At the r2SCAN meta-GGA level, Mo at the Si position in 4H-SiC (4H, Si(k) site, charge state +1, 1 unpaired electron) (remark: rough, as its electronic state depends on the k-points) shows a displacement of Mo from the lattice site of 0.07 Å.